When a F atom occupying an O lattice site neighboring a N atom occupying an O lattice site in monoclinic HfO2 (most stable geometry for each charge state) is calculated with HSE06 (remark: the pair may not be bound; the supercell may bias an open shell's anisotropy; not checked against measurements), the formation energy change ΔE_form at the VBM for defect charge +3 and a -1.5% hydrostatic change in cell volume is 73 meV, the formation energy change ΔE_form at the VBM for defect charge +3 and a +1.5% hydrostatic change in cell volume is -108 meV, the change in defect formation energy at -2% biaxial strain in the (001) plane for charge state +3, with the Fermi level at the VBM is -93 meV, the change in defect formation energy at +2% biaxial strain in the (001) plane for charge state +3, with the Fermi level at the VBM is -134 meV, the formation energy relative to the unstrained crystal at -1% strain under [100] uniaxial stress, charge +3, Fermi energy at the valence band edge is -49 meV and the formation energy relative to the unstrained crystal at +1% strain under [100] uniaxial stress, charge +3, Fermi energy at the valence band edge is 40 meV. We ran CCSD(T)//ωB97X-D3(BJ) on the gas-phase dissociative ionization e⁻ + InMe(NH2)2 → InMe(NH2) + NH2⁺ + 2 e⁻ (remark: not checked against measurements) and found that its thermodynamic threshold energy at 0 K is 14.31 eV. When N in an interstitial position neighboring N in an interstitial position in 4H-SiC (4H polytype, charge -2, Cs symmetry, local vibrational mode: the 3rd highest of 6 found about its light atoms, shared by the defect's N and N) is calculated with RPBE at r2SCAN's lattice (remark: further local modes may be missing), the harmonic frequency is 1023 cm⁻¹. When the reaction HI* → H* + I* on Al/Ni-terminated NiAl(110) precovered with 10.7 O per nm² (in-plane cell area 0.94 nm²) is calculated with harmonic transition-state theory on r2SCAN+rVV10//rev-vdW-DF2 (remark: the same calculation in rev-vdW-DF2 missed its lab check on clean surfaces' barriers; the surface itself rearranges; any barrier to entering the layer is left out; the saddle is mainly another motion than the bond's breaking), the log10 of the probability of reaction per impinging gas molecule at 300 °C, provided the layer does not block it is 0.0. When a Ti atom occupying a Cu lattice site in AlCu in No. 12 (Cu 2a site, β = 125°) is calculated with r2SCAN, the relaxation volume in a 240-site supercell is 12.6 Å^3, the shortest defect–Cu distance is 2.55 Å and the Bader charge of the Ti defect atom is 0.93 e. When the gas-phase dissociation BMe(OH)2 → B(OH)2 + CH3 is calculated with CCSD(T)//ωB97X-D3(BJ) (remark: not checked against measurements), the ΔE_diss(0 K) is 4.47 eV. When the ligand transfer F* + AlCl(CH3)2 → CH3* + AlFCl(CH3), which hands CH3 to a top Si atom (originally bonded to 3 O and 1 F) on α-cristobalite SiO2(101) with 4.9 F per nm² (1.63 nm² cell) is calculated with transition-state theory on HSE06-D3(BJ)//r2SCAN+rVV10 (remark: r2SCAN+rVV10 missed its lab check on barriers; a higher saddle may lie on the way), the log10 of the gas-surface reaction rate per open site in s⁻¹ at 1 Torr and 150 °C, gas phase as the initial state is -5.0, the log10 of the gas-surface reaction rate per open site in s⁻¹ at 1 Torr and 250 °C, gas phase as the initial state is -4.2, the log10 of the gas-surface reaction rate per open site in s⁻¹ at 1 Torr and 350 °C, gas phase as the initial state is -3.6, the log10 of the rate constant (s⁻¹) from the adsorbed state at 150 °C is 0.9, the log10 of the rate constant (s⁻¹) from the adsorbed state at 250 °C is 2.9 and the log10 of the rate constant (s⁻¹) from the adsorbed state at 350 °C is 4.3. We ran binary-encounter-Bethe (BEB) theory on Hartree-Fock orbitals with an ωB97M-V threshold on gaseous HNEt2 (name: diethylamine) and found that its peak electron-impact total ionization cross section (TICS) is 13.4 Å². When the Σ27 (552)[1-10] symmetric tilt grain boundary in CsCl-type IrAl is calculated with PBEsol (remark: not checked against measurements; a lower structure may exist; may depend on the cell's size), the grain boundary energy is 1.503 J m-2. We ran PBEsol on W in No. 229 (under (110)[1-10] shear, all other stress components relaxed) and found that its shear stress based on instantaneous area at a shear strain γ of 1.4% is 2.39 GPa, its shear stress based on instantaneous area at a shear strain γ of 3.5% is 5.88 GPa, its shear stress based on instantaneous area at a shear strain γ of 7% is 11.3 GPa, its shear stress based on instantaneous area at a shear strain γ of 10.5% is 16.0 GPa, its shear stress based on instantaneous area at a shear strain γ of 14% is 19.0 GPa and its shear stress based on instantaneous area at a shear strain γ of 16.5% is 19.6 GPa. When the gas-phase electron-impact dissociative ionization ZrS + e⁻ → Zr⁺ + S + 2e⁻ is calculated with PBE0-D3(BJ)//ωB97X-D3(BJ) (remark: not checked against measurements; a ground state's spin is unsure; an atom's spin-orbit lowering may be too small), the thermodynamic threshold energy at 0 K is 12.10 eV. When an unsupported 4-cation-layer ZrO2 (100) slab cleaved from the antipolar Pbca phase (bare slab, Miller indices for a 10.1 × 5.3 × 5.1 Å cell) is calculated with r2SCAN+rVV10 (remark: not checked against measurements), the longitudinal surface stress along the 5.08 Å edge of the surface cell (negative if compressive) is -2.44 N/m, the transverse surface stress (90° to the 5.08 Å cell axis, tensile > 0) is 0.59 N/m and the magnitude of the surface shear stress along the 5.08 Å cell edge is 0.00 N/m. We ran rev-vdW-DF2 on CH3CH2CHCH2/Ru(0001) (remark: this method missed its lab check) and found that its ΔE_ads (negative for stable adsorption) is -1.59 eV and its ΔE_form (ref. CH4(g) and H2(g)) is 1.88 eV. We ran LAK on r2SCAN geometries on an O atom (bonded to 2 In and 1 Ga at 1.85 to 2.25 Å) in amorphous InGaZnO4 (defect-free, quenched sample 5) (remark: such values missed their lab check; a learned potential made the glass) and found that its ¹⁷O NMR quadrupolar coupling parameter C_Q is -3.96 MHz. When the reaction [C2H2N3]* + HfCl4 → Cl* + [C2H2N3]HfCl3 at a full inhibitor layer of 1,2,4-triazole (bound by triazole + NH2* → C2H2N3* + NH3; 3.4 per nm²), less one molecule per cell, on a-Si3N4 with an areal density of 4.3 per nm² for NH2 and 4.3 per nm² for NH (A = 1.16 nm² per cell) is calculated with optB88-vdW//r2SCAN+rVV10 (remark: not checked against measurements; its edge-sharing tetrahedra may be unusually reactive; one patch of a glass that a learned potential made; the slab has a lower form), the adsorbed-product state energy with respect to the isolated reactants is -0.71 eV and the E(separated products) − E(separated reactants) is 0.22 eV. We ran r2SCAN+rVV10 on the reaction Hf(OCH3)3* + F* → Hf vacancy + HfF(OCH3)3(g) at a top Hf atom (originally bonded to already come out onto the surface, 6.3 Å from its site, and has 6 F) on fluorinated monoclinic HfO2(-111), with 18.3 F per nm² (in a rebuilt form of the surface, 1.31 nm² cell) (remark: not checked against measurements; includes a rearrangement of the surface; the surface has many rebuilt forms, and lower ones may exist; the surface is metastable, as it has a lower form) and found that its energy cost of releasing the etch product from the surface into the gas phase is 3.78 eV. We ran HSE06 + Boltzmann transport with a constant mean free path on NiScGe in No. 62 (r²SCAN geometry, b < a < c setting) (remark: the same calculation in r2SCAN missed its lab check; so anisotropic that a polycrystal's value can lie far from the mean) and found that its apparent carrier density 1/(e·abs(⟨RH⟩)) at 295 K is 2.33 ×10²² cm⁻³ and its 295 K Hall mobility per nm of MFP is 1.62 cm2/V·s. When the aqueous conversion of [FeF2(H2O)4]⁺ (octahedral, sextet) to [FeF2(H2O)3]⁺ (trigonal bipyramidal, sextet) (balanced by liquid water) is calculated with ωB97M-V/SMD//B3LYP-D4 with no outer waters (remark: not checked against measurements), the change in standard Gibbs free energy at 25 °C is 28.1 kJ mol⁻¹. When atomic O on the Ru/Si-terminated CsCl-type RuSi(110) surface (lowest-energy site at a coverage of 1.4 O/nm²) is calculated with rev-vdW-DF2 (remark: this method missed its lab check on pure metals), the adsorption energy of O relative to H2O(g) − H2(g) (negative = exothermic) is -0.23 eV. When Sn in place of one Si atom 1.9 Å below the Si-terminated TaSi2(10-12) surface is calculated with BEEF-vdW on rescaled rev-vdW-DF2 geometries (remark: the same calculation in rev-vdW-DF2 missed its lab check on pure metals), the substitution energy referenced to solid α-Sn and solid Si is 1.95 eV and the energy of segregation from the corresponding site 4.2 Å deep to this site (negative if favorable) is 0.08 eV. When NO on the silicon-terminated (021) surface of C49-phase TiSi2 (lattice parameters a < c < b) is calculated with RPBE//rev-vdW-DF2 (remark: the same calculation in rev-vdW-DF2 missed its lab check; the surface itself rearranges), the ΔE_ads (negative for stable adsorption) is -1.73 eV and the reaction energy to form it from the gases NH3, H2O and H2 is 2.36 eV. When substitutional C on the Si site at the I3 (T2) (0001) stacking fault in Si in No. 194 (defect charge of 0) is calculated with HSE06 on r2SCAN geometries (VASP) (remark: not checked against measurements), the segregation energy at the site closest to the fault plane (negative = bound) is -0.017 eV and the segregation energy at the lowest-energy site near the fault (negative = bound) is -0.045 eV. When one He atom in amorphous phase of GeS2 (lowest-energy site in one cell, centered 3.64 Å from the nearest atom of the pristine glass, shortest contact He–S 3.65 Å) is calculated with r2SCAN on r2SCAN+rVV10 geometries (remark: not checked against measurements; a learned potential made the glass), the insertion energy (from the gas phase, negative when bound) is 0.00 eV. We ran transition-state theory on ωB97M(2)//PBE0-D3(BJ) on the gas-phase reaction Ru(EtCp)2 + NH3 → Ru(EtCp)(NH2) + EtCpH (remark: not checked against measurements; the saddle lies below the separated products; the barrier from the reactants' complex may be much higher) and found that its common logarithm of the pseudo-unimolecular rate constant in s⁻¹ at 200 °C with the co-reactant at 100 Pa is -25.6, its common logarithm of the pseudo-unimolecular rate constant in s⁻¹ at 300 °C with the co-reactant at 100 Pa is -19.4 and its common logarithm of the pseudo-unimolecular rate constant in s⁻¹ at 400 °C with the co-reactant at 100 Pa is -15.9.